Q: What does r²SCAN+D3(BJ)-ATM give for Ag2 Al3 Cu1 S6 (#5) (remark: doubtful: it includes the strain energy of another functional's geometry)?
A: The ΔH_mix relative to CuAlS2 (P-4m2) and AgAlS2 (P-4m2) is 16.85 meV per atom.